Simulation summary

WC predicts that the (11-20) facet of ordered LaAs0.5Sb0.5 (P63/mmc) (4.4-Å-thick slab) (remark: doubtful: it includes the strain energy of another functional's geometry) has a surface energy σ of 0.8 J m⁻².